Computed values

According to r2SCAN, the (010) surface of CsGaTe2 (space group C2/c) has an ionization potential (IP) of 4.5 eV.
According to r2SCAN, Hf3Bi2N2 (space group P6_3/mmc) has a density ρ of 12.38 g/cm3, a signed distance to the hull of all other phases (positive above) of 94 meV atom⁻¹, an E_coh per atom of 5.82 eV/atom and a DOS at the Fermi level of 0.31 per eV per atom.